| compound | space group | case | theory | remark | result |
|---|---|---|---|---|---|
| ZnInGaO4 | R3m | Re on Zn's site | DFT-r2SCAN | - | Bader charge of the Re atom (defect charge +5) 2.99 e; Bader charge of the Re atom (defect charge +4) 2.75 e; Bader charge of the Re atom (defect charge +3) 2.47 e; Bader charge of the Re atom (defect charge +2) 2.11 e |
| substitutional Re on the Mo site next to Te vacancy in freestanding 2H-MoTe₂ monolayer | - | - | DFT-HSE06 | such sites, shapes and spins missed their lab check | Bader charge of the Re atom (charge -1) 0.07 e |
| sinoite (Si₂ON₂) | - | Re dopant on a Si site | DFT-r2SCAN | - | Bader charge of the Re atom (defect charge +2) 2.41 e; Bader charge of the Re atom (defect charge +1) 2.19 e; Bader charge of the Re atom (defect charge 0) 1.85 e; Bader charge of the Re atom (defect charge -2) 1.47 e; Bader charge of the Re atom (defect charge -3) 0.95 e; Bader charge of the Re atom (defect charge -4) 0.72 e |
| β-Si₃N₄ | #176 | Re dopant on a Si site | DFT-r2SCAN | - | Bader charge of the Re atom (defect charge +2) 2.26 e; Bader charge of the Re atom (defect charge +1) 2.07 e; Bader charge of the Re atom (defect charge 0) 1.77 e; Bader charge of the Re atom (defect charge -1) 1.44 e; Bader charge of the Re atom (defect charge -3) 0.82 e; Bader charge of the Re atom (defect charge -4) 0.68 e |
| AlN | - | Re dopant on an Al site | DFT-r2SCAN | - | Bader charge of the Re atom (defect charge +4) 2.43 e; Bader charge of the Re atom (defect charge +3) 2.21 e; Bader charge of the Re atom (defect charge +2) 1.97 e; Bader charge of the Re atom (defect charge +1) 1.64 e; Bader charge of the Re atom (defect charge 0) 1.24 e; Bader charge of the Re atom (defect charge -1) 0.90 e |
| B-Ta2O5 | C2/c | Re on Ta's site | DFT-r2SCAN | - | Bader charge of the Re atom (defect charge +2) 3.13 e; Bader charge of the Re atom (defect charge +1) 2.91 e; Bader charge of the Re atom (defect charge 0) 2.66 e; Bader charge of the Re atom (defect charge -1) 2.40 e; Bader charge of the Re atom (defect charge -2) 2.14 e; Bader charge of the Re atom (defect charge -3) 1.93 e |
| α-quartz SiO₂ | #154 | Re dopant on a Si site | DFT-r2SCAN | this charge state isn't settled | Bader charge of the Re atom (defect charge -3) 1.41 e |
| hexagonal La₂O₃ | - | Re dopant on a La site | DFT-r2SCAN | - | Bader charge of the Re atom (defect charge +4) 3.10 e; Bader charge of the Re atom (defect charge +3) 2.73 e; Bader charge of the Re atom (defect charge +2) 2.41 e; Bader charge of the Re atom (defect charge 0) 1.57 e; Bader charge of the Re atom (defect charge -1) 1.19 e; Bader charge of the Re atom (defect charge -2) 0.81 e |
| Re_Hf defect in a free-standing 1T-HfS₂ monolayer | - | - | DFT-HSE06 | such sites, shapes and spins missed their lab check | Bader charge of the Re atom (charge 0) 1.42 e; net spin moment (charge -1) 2 μB; distance from the Re atom to its nearest neighbour, S (charge -1) 2.46 Å; Bader charge of the Re atom (charge -1) 1.19 e; net spin moment (charge -2) 1 μB; distance from the Re atom to its nearest neighbour, S (charge -2) 2.43 Å |